DFT results

According to PBEsol, Al10Ni16CsTe2 (space group P4/mmm) has a density ρ of 6.62 g/cc, an E_hull (compound itself excluded from the hull) of 42 meV per atom and a DOS at the Fermi level of 0.55 per eV per atom. According to r2SCAN, Ni2Te (space group R3m) has a density ρ of 8.04 g/cc, an E_hull (compound itself excluded from the hull) of 86 meV per atom, an E_coh of 3.91 eV atom⁻¹ and a DOS at the Fermi level of 0.89 per eV per atom. According to r2SCAN+rVV10, ZrAlTe (space group P4/nmm) has a density ρ of 6.12 g/cc, an E_hull (compound itself excluded from the hull) of 135 meV per atom, an E_coh of 4.78 eV atom⁻¹ and a DOS at the Fermi level of 0.44 per eV per atom. At the r2SCAN level, Hf4Al4Mg3Y4CaO24 (space group I-4) shows a density ρ of 5.75 g/cc, an E_hull (compound itself excluded from the hull) of 39 meV per atom and an E_coh of 6.84 eV atom⁻¹.